rev-vdW-DF2//r2SCAN+rVV10 predicts that the reaction O(surface) + 2 HF(g) → 2 F(surface) + H2O(g) on surface obtained from clean α-Al₂O₃(0001) by exchanging 10.2 O/nm² for 2 F apiece (1.37 nm² supercell) (remark: not checked against measurements; a rebuilt layer, which a real surface needn't reach) has a mean ΔE_rxn from zero up to this coverage of -1.91 eV and an interval-averaged reaction energy (coverage from 7.3/nm² to the current coverage) of -1.32 eV.

rev-vdW-DF2//r2SCAN+rVV10 gives the reaction 1/2 O2(g) → O(surface) on initially bare Pt(111), after adsorbing 3.7 O per nm² (0.80 nm² cell) (remark: r2SCAN+rVV10 missed its lab check; r2SCAN+rVV10's magnetism here may be an artefact) a mean ΔE_rxn from zero up to this coverage of -1.28 eV and an interval-averaged reaction energy (coverage from 1.2/nm² to the current coverage) of -1.27 eV.

RPBE//r2SCAN+rVV10 gives the reaction OH(surface) + 1/2 Br2(g) → Br(surface) + 1/2 O2(g) + 1/2 H2(g) on hydroxyl-terminated monoclinic-phase HfO₂(001) carrying 7.6 bridging OH groups per nm², after 1.9 OH groups per nm² were each replaced by one Br (1.05 nm² supercell) (remark: not checked against measurements) a mean ΔE_rxn from zero up to this coverage of 1.80 eV.

HSE06//r2SCAN+rVV10 gives the reaction H(surface) + HCl(g) → Cl(surface) + H2(g) on Si₀.₅Ge₀.₅(100)-(2×1) with one H per dimer atom, after Cl substitution of 3.3 H per nm² (1.23 nm² supercell) (remark: r2SCAN+rVV10 missed its lab check on metals; one random arrangement of the alloy) a mean ΔE_rxn from zero up to this coverage of -0.66 eV and an interval-averaged reaction energy (coverage from 1.6/nm² to the current coverage) of -0.64 eV.